DFT results

## Mn2As3 in C2/m
r²SCAN results
number of electrons in occupied 3d states per Mn atom: 5.5
manganese 3d band centre (filled states only, Fermi level at zero): -3.22 eV
number of electrons in occupied 4s states per As atom: 1.8
arsenic 4s band centre (filled states only, Fermi level at zero): -11.04 eV
number of electrons in occupied 4p states per As atom: 3.7
arsenic 4p band centre (filled states only, Fermi level at zero): -3.18 eV

## monoclinic C6H6N10O10 in P21/c
r2SCAN+rVV10 results
me*[010]: 2.5 mₑ

## hexagonal V6Sn2C in P-62m
r²SCAN results
zz component of the Sn electric-field-gradient tensor in its principal axis system: 18.9 ×10²¹ V/m²
η of the EFG at Sn: 0.04
zz component of the C electric-field-gradient tensor in its principal axis system: -0.40 ×10²¹ V/m²
η of the EFG at C: 0.03

## Sc3AgZn2 in P4/mmm
r²SCAN results
ε″ (interband, 3 eV): 9.3
ε″ (interband, 5 eV): 7.2

## monoclinic ZrVTe4 in C2/m
r2SCAN+rVV10 results
mean Bader effective charge QB of Zr: 1.70 e
mean Bader effective charge QB of V: 1.17 e
mean Bader effective charge QB of Te: -0.72 e

## monoclinic Zn2NiSbO6 in P21/m
HSE06 results
calculated lowest direct bandgap: 1.47 eV
calculated energy gap including spin-orbit interaction: 1.28 eV

## monoclinic Cs3Y2NpS6 in C2/m
r2SCAN+rVV10 results
minimum Y–S interatomic distance: 2.77 angstrom
minimum Np–S interatomic distance: 2.83 angstrom
minimum Cs–S interatomic distance: 3.44 angstrom

## triclinic C5H5N2NaO4 in P-1
r2SCAN+rVV10 results
elastic constant C44: 16.4 GPa
elastic constant C55: 4.0 GPa
elastic constant C66: 9.5 GPa
elastic constant C14: 0.2 GPa
elastic constant C15: -0.1 GPa
elastic constant C16: 0.3 GPa

## La3Pd3Bi4 in I-43d
r2SCAN+rVV10 results
zz component of the La electric-field-gradient tensor in its principal axis system: 4.56 ×10²¹ V/m²
η of the EFG at La: 0.00
magnitude of e²qQ/h at the La site: 22.7 MHz
highest La NQR frequency: 4.86 MHz
zz component of the Pd electric-field-gradient tensor in its principal axis system: -3.24 ×10²¹ V/m²
η of the EFG at Pd: 0.00

## Fe2WAl in Fm-3m
r²SCAN results
elastic constant C11: 308 GPa
elastic constant C12: 126 GPa
elastic constant C44: 148 GPa

## Cs2LiAu3F12 in R-3
r²SCAN results
electron eff. mass (ab plane): 28 mₑ
c-axis electron effective mass: 7.6 mₑ

## V2Ir5Pt in Amm2
r²SCAN results
ΔHf: -0.52 eV atom⁻¹